Computed values

orthorhombic Nb2Pd (space group Fmmm, orthorhombic) (+1% (100) biaxial strain, out-of-plane dimension fixed) was studied in LDA, where its theoretical energy gap equals 0.00 eV. orthorhombic Ca4OS3 (space group Pmn21, orthorhombic) (strained +2.4% in shear between [100] and [010]) was studied in HSE06, where its theoretical energy gap equals 3.90 eV. Within HSE06, Ge2W (space group I4/mmm) is found to have a theoretical energy gap of 0.00 eV. Within TM, rhombohedral LaPdAs2 (space group R-3m, rhombohedral) is found to have a theoretical energy gap of 0.00 eV. triclinic ordered Mo0.75W0.25O3 (space group P1, triclinic) (+3% (001) biaxial strain, out-of-plane dimension fixed) was studied in HSE06, where its theoretical energy gap equals 2.92 eV. trigonal Li3YSc2S3Te3 (space group P31m, trigonal) was studied in PBEsol, where its theoretical energy gap equals 1.09 eV. ScLaRu2Sn2 (space group P4mm) was studied in HSE06, where its theoretical energy gap equals 0.00 eV. Within HSE12s, Ru5Al (space group P-62m) is found to have a theoretical energy gap of 0.00 eV.